{"formula": "PtGaAlIn₆O₈", "sg": "F4̄3m, no. 216", "xc": "GGA-PBEsol", "remark": "doubtful", "total (electronic + ionic) dielectric constant": 15.6}
{"formula": "Al₃PAs₂", "sg": "Imm2, no. 44", "xc": "GGA-PBEsol", "total (electronic + ionic) dielectric constant": 11.2}
{"formula": "Zn₂Be₂Te₃S", "sg": "Cm, no. 8", "xc": "GGA-PBEsol", "total (electronic + ionic) dielectric constant": 10.7}
{"formula": "Sn2PbTeO4Br2", "sg": "Amm2", "xc": "GGA-PBEsol", "total (electronic + ionic) dielectric constant": 47.4}